Relaxed structures from a DFT study of these cases:
- an O vacancy with added 2 F near the interface of SiO2 on Si(001) (model 2)
- an O vacancy near the interface of SiO2 on Si(001) (model 2)

They can include metastable forms and reference structures, such as a clean host or a free molecule. Learned potentials proposed many of the starting structures, and made any amorphous part.

A periodic cell (F2H6O83Si167), relaxed in r2SCAN:
258
Lattice="12.1738 0 0 0 12.1738 0 0.0833 -0.0539 29.9199" pbc="T T T"
H 12.103 8.16 0.081
Si 9.082 6.968 0.312
Si 7.065 10.743 0.56
Si 4.125 5.233 0.678
Si 0.953 0.415 0.843
O 7.834 7.905 0.76
O 8.634 5.552 0.957
H 3.535 1.226 1.113
O 3.834 6.776 1.071
Si 4.919 1.753 1.229
Si 10.1 3.01 1.164
Si 11.177 7.764 1.155
O 2.056 11.419 1.158
Si 0.057 4.11 1.257
Si 10.936 11.648 1.295
O 2.98 9.09 1.896
Si 7.307 8.858 1.999
Si 6.16 0.05 2.221
Si 1.149 2.335 2.328
Si 8.748 4.583 2.274
Si 4.747 3.748 2.383
Si 3.535 7.64 2.425
Si 9.936 1.141 2.525
Si 12.068 6.07 2.507
Si 11.005 9.666 2.508
Si 2.521 10.558 2.468
Si 5.575 7.999 3.527
Si 6.741 4.268 3.553
Si 4.361 11.491 3.621
Si 7.932 0.66 3.655
Si 2.97 3.002 3.7
Si 1.805 6.676 3.736
Si 9.036 9.198 3.654
Si 11.662 1.812 3.907
Si 10.28 5.461 3.854
Si 0.651 10.227 3.856
Si 6.122 6.12 4.908
Si 3.681 1.155 4.986
Si 7.305 2.474 5.006
Si 4.925 9.71 5.03
Si 8.487 10.997 5.042
Si 2.393 4.831 5.069
Si 9.633 7.351 5.066
Si 10.97 3.653 5.183
Si 1.22 8.429 5.19
Si 0.056 12.105 5.155
Si 4.286 5.473 6.323
Si 1.9 0.561 6.435
Si 5.483 1.823 6.362
Si 9.104 3.03 6.439
Si 7.845 6.698 6.413
Si 11.495 7.885 6.446
Si 3.096 9.092 6.421
Si 6.693 10.353 6.412
Si 10.334 11.54 6.416
Si 0.616 4.267 6.503
Si 6.085 0.002 7.744
Si 4.87 3.65 7.726
Si 9.731 1.189 7.77
Si 1.244 2.393 7.783
Si 8.483 4.867 7.773
Si 12.131 6.085 7.827
Si 3.666 7.265 7.754
Si 7.258 8.522 7.77
Si 10.924 9.723 7.786
Si 2.474 10.914 7.787
Si 7.91 0.576 9.108
Si 11.574 1.77 9.123
Si 3.056 3.031 9.126
Si 6.669 4.245 9.134
Si 1.818 6.712 9.129
Si 5.446 7.91 9.137
Si 9.086 9.112 9.114
Si 0.606 10.325 9.114
Si 4.284 11.561 9.125
Si 10.303 5.452 9.155
Si 3.653 1.187 10.49
Si 7.272 2.379 10.458
Si 10.929 3.59 10.463
Si 2.421 4.869 10.459
Si 6.065 6.094 10.484
Si 9.695 7.31 10.474
Si 1.204 8.533 10.509
Si 4.851 9.745 10.495
Si 8.503 10.933 10.479
Si 12.172 12.118 10.507
Si 9.098 2.947 11.803
Si 0.582 4.243 11.787
Si 4.236 5.483 11.829
Si 7.882 6.728 11.84
Si 11.506 7.935 11.83
Si 6.678 10.362 11.835
Si 1.841 0.538 11.86
Si 5.47 1.778 11.855
Si 3.022 9.183 11.87
Si 10.334 11.48 11.857
Si 1.235 2.412 13.107
Si 8.47 4.817 13.064
Si 12.076 6.073 13.103
Si 9.675 1.109 13.187
Si 4.879 3.64 13.155
Si 3.635 7.336 13.159
Si 7.328 8.597 13.209
Si 10.94 9.699 13.313
Si 6.006 12.115 13.254
Si 2.4 10.931 13.359
Si 11.582 1.746 14.389
Si 10.233 5.422 14.433
Si 1.715 6.76 14.381
Si 3.064 2.999 14.469
Si 6.713 4.259 14.493
Si 5.488 7.974 14.491
Si 7.837 0.5 14.588
Si 9.103 9.144 14.71
Si 0.556 10.301 14.758
Si 4.24 11.514 14.751
Si 2.48 4.954 15.588
Si 10.941 3.558 15.672
Si 7.366 2.44 15.82
Si 6.312 6.198 15.762
Si 9.354 7.083 15.872
Si 12.111 0.099 15.965
Si 3.653 1.289 15.992
Si 1.06 8.331 16.04
Si 4.81 9.576 16.098
Si 8.447 10.966 16.155
O 7.816 6.63 16.421
Si 0.582 4.384 16.848
Si 4.147 6.04 16.872
Si 9.355 2.56 17.085
Si 10.078 0.254 17.211
Si 5.561 2.059 17.227
Si 11.393 7.174 17.205
Si 1.749 0.811 17.31
Si 3.163 8.218 17.263
O 12.11 5.743 17.512
Si 6.667 10 17.543
O 5.344 3.454 18.055
H 2.131 11.835 18.171
O 6.063 0.957 18.307
Si 1.398 2.896 18.421
O 9.219 3.331 18.545
Si 4.132 4.439 18.522
O 11.123 7.641 18.733
O 2.876 3.459 18.814
O 3.023 8.503 18.884
O 10.268 10.061 18.905
Si 5.996 11.683 19.011
Si 10.594 11.59 19.327
Si 7.094 8.49 19.427
O 6.168 7.135 19.511
O 8.674 8.109 19.64
Si 10.207 8.617 19.609
O 4.498 11.512 19.613
O 0.488 2.938 19.765
O 12.138 11.768 19.834
O 4.339 5.245 19.894
Si 8.942 3.151 20.125
O 7.054 11.647 20.247
O 8.088 1.818 20.394
Si 2.888 8.447 20.499
Si 5.157 6.433 20.59
H 6.665 9.268 20.608
O 9.678 11.941 20.626
O 8.032 4.35 20.729
O 2.338 0.233 20.842
F 5.664 3.227 20.817
O 10.326 3.039 20.935
O 1.392 7.992 20.909
Si 8.201 0.327 20.989
O 10.935 8.746 21.041
Si 3.625 11.417 20.964
O 4.056 7.493 21.123
O 3.106 9.906 21.128
Si 0.762 0.039 21.186
Si 11.903 2.834 21.177
Si 6.665 4.184 21.588
O 0.091 1.381 21.782
O 6.008 5.663 21.752
Si 12.182 7.989 21.752
O 11.713 6.454 21.893
O 4.551 11.767 22.233
O 0.178 3.93 22.256
O 0.695 11.074 22.306
H 8.018 0.277 22.441
O 6.923 3.381 22.954
Si 12.07 5.332 22.983
O 0.181 8.711 23.199
Si 0.129 10.287 23.581
O 1.234 5.796 23.741
Si 4.679 0.025 23.78
O 5.114 1.575 23.783
O 10.797 10.82 23.837
F 8.351 5.313 24.108
O 10.904 5.288 24.091
Si 6.263 2.613 24.21
O 3.245 11.973 24.494
O 5.788 11.35 24.574
O 8.296 10.687 24.79
O 9.66 3.16 24.854
Si 9.623 4.772 24.877
O 5.667 6.361 24.944
O 1.065 10.546 24.882
O 7.432 1.795 24.98
O 6.474 8.862 24.951
O 5.576 3.729 25.139
O 3.319 5.19 25.053
Si 9.817 11.104 25.087
Si 1.735 5.389 25.209
Si 6.817 10.39 25.343
O 9.785 0.533 25.376
Si 4.838 5.099 25.519
Si 2.482 11.003 25.53
Si 8.941 1.899 25.565
O 1.056 3.957 25.61
Si 6.177 7.581 25.87
O 3.405 9.718 25.888
O 1.349 6.591 26.23
O 10.379 10.127 26.246
O 9.511 5.389 26.367
O 2.967 2.457 26.678
O 7.528 7.166 26.659
O 0.519 1.545 26.825
Si 1.423 2.913 26.804
O 5.009 7.939 26.937
O 2.223 11.742 26.942
O 6.732 10.553 26.972
O 8.847 2.26 27.128
O 4.848 5.192 27.137
H 3.677 2.741 27.264
Si 3.842 8.993 27.281
Si 8.408 6.019 27.378
O 12.122 8.509 27.536
Si 1.187 7.425 27.613
Si 11.2 9.86 27.603
Si 0.96 0.23 27.697
O 7.408 4.827 27.853
O 2.546 8.265 27.916
O 12.053 11.215 27.866
O 5.522 2.94 28.112
O 1.105 3.718 28.155
Si 5.859 4.532 28.196
O 5.585 0.309 28.27
O 4.491 10.064 28.324
Si 5.903 10.88 28.357
O 9.314 0.14 28.542
Si 8.927 1.712 28.625
O 9.189 6.686 28.623
O 1.003 6.299 28.78
O 10.07 9.779 28.79
Si 5.918 1.683 29.071
O 1.295 0.758 29.196
Si 1.343 4.788 29.322
O 7.505 1.818 29.382
O 9.94 2.629 29.479
O 5.531 5.145 29.648
Si 9.439 11.074 29.618
O 2.926 4.67 29.736

A periodic cell (F2H6O83Si167), relaxed in HSE06:
258
Lattice="12.1738 0 0 0 12.1738 0 0.0833 -0.0539 29.9199" pbc="T T T"
H 12.104 8.127 0.076
Si 9.084 6.956 0.319
Si 7.061 10.737 0.554
Si 4.138 5.263 0.731
O 7.852 7.924 0.742
Si 0.951 0.395 0.846
O 8.608 5.574 1.005
Si 10.065 3.002 1.121
O 3.949 6.817 1.121
H 3.513 1.227 1.204
Si 0.027 4.088 1.203
Si 11.181 7.747 1.158
O 2.062 11.419 1.185
Si 4.902 1.749 1.269
Si 10.937 11.629 1.306
O 2.993 9.094 1.928
Si 7.319 8.857 1.994
Si 6.164 0.042 2.228
Si 1.138 2.337 2.303
Si 8.752 4.574 2.289
Si 4.76 3.753 2.411
Si 9.933 1.141 2.507
Si 12.073 6.04 2.488
Si 3.565 7.658 2.462
Si 11.016 9.649 2.515
Si 2.528 10.559 2.491
Si 6.753 4.26 3.577
Si 5.602 8.014 3.557
Si 4.372 11.489 3.636
Si 7.939 0.654 3.655
Si 2.961 3.001 3.694
Si 1.81 6.664 3.724
Si 9.044 9.19 3.655
Si 11.66 1.812 3.888
Si 10.296 5.446 3.854
Si 0.654 10.22 3.866
Si 6.137 6.121 4.92
Si 3.683 1.158 4.985
Si 7.314 2.463 5.017
Si 8.498 10.993 5.041
Si 2.398 4.828 5.069
Si 9.646 7.342 5.062
Si 4.943 9.719 5.052
Si 0.054 12.107 5.147
Si 10.982 3.642 5.183
Si 1.229 8.416 5.188
Si 4.295 5.471 6.321
Si 1.9 0.56 6.428
Si 5.486 1.821 6.363
Si 9.117 3.023 6.442
Si 7.863 6.696 6.419
Si 11.504 7.88 6.445
Si 3.105 9.086 6.421
Si 6.711 10.359 6.426
Si 10.34 11.538 6.417
Si 0.624 4.263 6.503
Si 4.88 3.651 7.724
Si 6.092 0.007 7.75
Si 9.738 1.185 7.774
Si 1.252 2.39 7.78
Si 8.498 4.863 7.773
Si 12.139 6.081 7.826
Si 3.678 7.261 7.753
Si 7.277 8.522 7.775
Si 10.935 9.721 7.786
Si 2.478 10.913 7.781
Si 7.916 0.579 9.115
Si 11.583 1.77 9.12
Si 3.066 3.031 9.12
Si 6.683 4.241 9.128
Si 1.828 6.708 9.123
Si 5.46 7.907 9.132
Si 9.103 9.113 9.125
Si 0.615 10.326 9.114
Si 4.286 11.563 9.122
Si 10.313 5.454 9.157
Si 3.66 1.194 10.487
Si 7.278 2.381 10.464
Si 10.934 3.589 10.458
Si 2.432 4.868 10.453
Si 6.087 6.09 10.473
Si 9.712 7.309 10.485
Si 1.215 8.528 10.502
Si 4.858 9.745 10.483
Si 8.514 10.937 10.485
Si 12.185 12.124 10.505
Si 9.106 2.951 11.803
Si 0.588 4.242 11.774
Si 4.259 5.477 11.81
Si 7.894 6.722 11.843
Si 11.529 7.933 11.84
Si 6.679 10.36 11.828
Si 1.849 0.555 11.86
Si 5.472 1.783 11.859
Si 3.032 9.179 11.855
Si 10.349 11.493 11.856
Si 1.235 2.431 13.113
Si 8.479 4.812 13.075
Si 12.096 6.06 13.106
Si 3.665 7.329 13.13
Si 9.694 1.123 13.189
Si 4.885 3.649 13.16
Si 7.327 8.593 13.2
Si 6.008 12.113 13.247
Si 10.959 9.713 13.305
Si 2.413 10.935 13.331
Si 11.587 1.778 14.414
Si 10.248 5.413 14.44
Si 1.765 6.735 14.35
Si 3.059 3.032 14.473
Si 6.721 4.254 14.508
Si 5.492 7.961 14.493
Si 7.851 0.498 14.565
Si 9.11 9.151 14.676
Si 0.58 10.335 14.738
Si 4.238 11.499 14.736
Si 2.506 4.977 15.649
Si 10.952 3.578 15.732
Si 7.368 2.414 15.816
Si 6.327 6.198 15.78
Si 9.371 7.099 15.84
Si 3.628 1.284 15.943
Si 1.111 8.337 15.944
Si 12.136 0.131 15.977
Si 4.821 9.567 16.096
Si 8.461 10.967 16.119
O 7.839 6.646 16.401
Si 0.576 4.476 16.909
Si 4.183 6.043 16.967
Si 9.336 2.55 17.111
Si 11.439 7.276 17.111
Si 10.089 0.234 17.192
Si 5.53 1.989 17.168
Si 1.752 0.916 17.326
Si 3.153 8.22 17.251
Si 6.709 9.986 17.51
O 12.081 5.84 17.551
O 5.295 3.362 18.008
H 2.131 11.963 18.211
O 5.955 0.874 18.26
Si 1.414 3.014 18.488
O 11.267 8.033 18.529
O 9.125 3.302 18.57
Si 4.226 4.41 18.62
O 2.879 8.509 18.849
O 2.87 3.589 18.959
Si 5.988 11.625 19.005
O 9.919 10.149 19.186
Si 7.215 8.426 19.309
O 6.157 7.177 19.404
O 8.761 7.871 19.415
Si 10.485 11.65 19.361
Si 10.194 8.617 19.56
O 4.512 11.357 19.624
O 0.465 3.023 19.803
O 12.053 11.71 19.817
O 4.801 4.969 20.02
Si 8.872 3.214 20.163
O 7.051 11.713 20.228
O 7.873 1.997 20.504
Si 2.829 8.334 20.459
H 6.974 9.224 20.533
O 9.636 0.105 20.588
Si 5.286 6.409 20.552
O 2.312 0.078 20.775
O 8.152 4.54 20.755
O 10.276 2.965 20.917
O 3.985 7.294 20.933
O 1.355 7.874 20.939
Si 8.113 0.478 20.993
O 10.9 8.584 21.001
Si 3.605 11.276 20.953
Si 0.732 -0.026 21.135
Si 11.854 2.807 21.189
O 3.124 9.754 21.152
O 0.121 1.346 21.717
O 6.233 6.051 21.817
Si 12.139 7.895 21.777
O 11.65 6.38 22.009
Si 7.336 4.903 22.107
O 4.496 11.681 22.228
O 12.233 3.849 22.345
O 0.639 11.025 22.261
H 7.952 0.329 22.439
O 6.731 3.562 22.776
Si 12.064 5.263 23.081
F 8.356 5.531 23.129
O 0.125 8.688 23.186
O 5.147 1.572 23.613
Si 0.103 10.265 23.558
Si 4.677 0.034 23.737
O 1.302 5.718 23.696
O 10.784 10.819 23.841
Si 6.23 2.682 24.041
O 11.018 5.245 24.306
O 3.262 12.02 24.5
O 5.794 11.386 24.55
O 7.457 1.902 24.761
O 1.081 10.551 24.817
O 8.272 10.647 24.766
O 9.698 3.162 24.983
O 3.452 5.44 24.962
O 5.92 6.284 25.039
O 6.417 8.874 24.97
O 5.504 3.696 25.055
Si 9.781 11.092 25.074
Si 1.862 5.413 25.167
Si 6.79 10.403 25.33
O 9.703 0.519 25.355
Si 8.874 1.894 25.539
Si 10.247 4.571 25.526
Si 4.909 5.112 25.502
Si 2.483 11.015 25.492
O 1.387 3.913 25.576
O 3.398 9.727 25.84
Si 6.169 7.612 25.925
O 9.169 5.586 26.143
O 1.348 6.579 26.178
O 10.342 10.129 26.24
O 3.096 2.251 26.727
O 0.611 1.561 26.821
Si 1.609 2.866 26.799
F 11.194 4.272 26.755
O 4.87 7.859 26.847
O 7.431 7.369 26.902
O 2.209 11.691 26.927
O 6.707 10.591 26.955
O 8.634 2.162 27.111
H 3.861 2.649 27.15
O 4.801 5.094 27.115
Si 3.787 8.981 27.231
Si 8.307 6.111 27.398
O 12.083 8.491 27.488
Si 1.152 7.412 27.559
Si 11.186 9.86 27.58
Si 0.972 0.215 27.684
O 12.04 11.218 27.818
O 7.349 4.881 27.851
O 2.48 8.29 27.873
O 5.552 2.906 28.133
O 1.358 3.7 28.139
Si 5.827 4.506 28.201
O 5.506 0.276 28.308
O 4.496 9.996 28.287
Si 5.876 10.859 28.349
O 9.333 0.131 28.552
Si 8.855 1.671 28.619
O 9.212 6.623 28.634
O 0.976 6.279 28.718
O 10.082 9.776 28.787
Si 5.875 1.64 29.103
O 1.288 0.708 29.195
Si 1.355 4.792 29.299
O 7.463 1.706 29.43
O 9.844 2.645 29.439
O 5.488 5.122 29.64
Si 9.445 11.061 29.62
O 2.876 4.767 29.882
